Computed values

[r2SCAN+SOC] K3ErV2O8 in P-3m1: magnetization M = 0.21 μB/atom
[DFT-r2SCAN] La3POS2 in C2/m, #12: effective mass of electrons = 1.17 mₑ
[DFT (LDA)] Pd3Rh2 in R-3m, #166: average DOS within approximately ±0.2 eV of the Fermi level = 1.746 states/eV per atom
[PET-OMat-S (machine-learned potential)] LaSeF in P6_3/mmc, #194, biaxially strained by +2% in the (0001) plane, cell otherwise fixed: strain energy = 10.97 meV atom⁻¹, average in-plane stress (tensile positive) = 3.885 GPa
[DFT-HSE06] InRuO4 in P2_1/c, #14: magnetization M = 0.50 μB/atom
[DFT-r2SCAN] Mg2Hg3S2Te3 in Imm2, at 6 GPa: atomic volume = 22.8 Å³/atom
[MACE-MPA-0 (machine-learned potential)] Nb4W2CoPt in R-3m: ΔEf = -0.08 eV/atom
[TASK] CdBa2SeO6 in Fm-3m, #225: median optical transition energy = 10.23 eV
[DFT-r2SCAN] GaIn2SbN4 in Amm2, #38, lattice fixed to that of In2GaAlN4: average DOS within approximately ±0.2 eV of the Fermi level = 0.244 states/eV per atom
[DFT-HSE06] Pb3Te2Br2 in C2/m, #12: computed minimum direct energy gap = 1.622 eV, median optical transition energy = 3.542 eV
[DFT-r2SCAN] TaCdNO2 in P4mm, #99: ΔEf = -1.63 eV/atom
[DFT-PBEsol] Ti7As in I4/mmm, #139: average DOS within approximately ±0.2 eV of the Fermi level = 1.453 states/eV per atom
[MGGAC] ZnNa2Br4 in Cmmm, #65, ε_biax = +2% in the (001) plane: effective mass of electrons = 0.49 mₑ
[DFT-PBEsol] CdMg2Li9O3 in P-3m1, #164: average DOS within approximately ±0.4 eV of the Fermi level = 0.389 states/eV per atom
[r2SCANh] C6H6O4 in P2_1, #4, under 4 GPa pressure: computed band gap = 4.10 eV
[DFT-r2SCAN] Te2SeSO8 in Cm, #8, +0.5% [010] uniaxial strain: effective mass of electrons = 0.55 mₑ
[DFT-PBEsol] Co2NbTiSi4 in P-4m2, #115: lowest zone-centre optic mode frequency (negative when imaginary) = -130.9 cm-1
[DFT-r2SCAN] GaLi3N2 in Ia-3, #206, biaxially strained by -3% in the (110) plane, cell otherwise fixed: lowest zone-centre optic mode frequency (negative when imaginary) = 163.1 cm-1, average high-frequency dielectric constant = 4.629, static refractive index n(0) averaged over directions = 2.152
[DFT-HSE06] Cd2Mg2S3Se in R3m, #160, lattice fixed to that of Mg2Zn2S3Se: computed minimum direct energy gap = 3.085 eV, median optical transition energy = 7.812 eV
[DFT-HSE06] Al3RhCd2 in R-3m, #166, under 10 GPa pressure: elastic stiffness constant C33 = 297.4 GPa, elastic stiffness constant C44 = 71.38 GPa, isotropic Poisson ratio (VRH) = 0.302, polycrystalline longitudinal sound velocity = 5.721 km/s, polycrystalline transverse sound velocity = 3.048 km/s, Debye temperature derived from elastic moduli = 404.4 K
[SevenNet-0 (machine-learned potential)] AuV2 in C2/m, #12, ε_biax = +0.5% in the (100) plane: atomic volume = 14.9 Å³/atom
[PBEsol+DMFT] Fe2CrCSn in P4/mmm, #123, ε_biax = -1% in the (001) plane: computed band gap = 0.00 eV
[DFT-r2SCAN] InHf3P in Cmcm, #63, +2.4% [010] uniaxial strain: cell parameter a = 3.545 Å, cell length b = 12.14 Å, lattice parameter c = 9.703 Å, density = 10.83 g/cm3, ⟨dNN⟩ = 2.594 Å, min. Hf–1NN distance = 2.472 Å
[DFT-HSE06] CrCuTe2 in R-3m, #166, under 8 GPa pressure (remark: doubtful: it relaxed to a cell whose proportions differ from the given one's by over 8%): computed band gap = 0.00 eV
[DFT-PBEsol] Al2Mo4CN in P-31m, #162, lattice fixed to that of Ta4Al2CN: average DOS within approximately ±0.4 eV of the Fermi level = 0.726 states/eV per atom
[vdW-DF] CdHg3Te4 in Amm2: computed band gap = 0.00 eV
[PBEsol0] InZnAgSe3 in Cm, #8: computed band gap = 1.44 eV
[v2-sregTM] BaY2N2 in I4/mmm, on the lattice of BaY2O2: average DOS within approximately ±0.2 eV of the Fermi level = 1.123 states/eV per atom
[PBEsol+DMFT] Ba3Nb2ZrO9 in P-3m1: largest paramagnetic-state d-shell local moment at long times = 0.258 Bohr magnetons, maximum short-time (τ = 0) d-shell moment = 1.477 Bohr magnetons, QP mass enhancement = 1.264
[r2SCAN+rVV10] GaBN2 in P-6m2, #187: average DOS within approximately ±0.4 eV of the Fermi level = 0.054 states/eV per atom
[DFT (LDA)] Ni2FeMn in Pmmm, #47, uniaxial ε_[001] = +3%, ε⊥ = 0 (remark: not the ground state): average DOS within approximately ±0.2 eV of the Fermi level = 1.348 states/eV per atom, avg. Fermi velocity vF = 2.185 10⁵ m/s, near-EF spin polarization = 35.29 %, largest on-site spin moment = 2.382 Bohr magnetons
[PET-OMat-S (machine-learned potential)] CsKRbP in P6_3mc, #186: elastic stiffness constant C11 = 9.49 GPa, elastic stiffness constant C12 = 15.67 GPa, elastic stiffness constant C13 = 2.90 GPa, elastic stiffness constant C33 = 24.25 GPa, elastic stiffness constant C44 = 2.09 GPa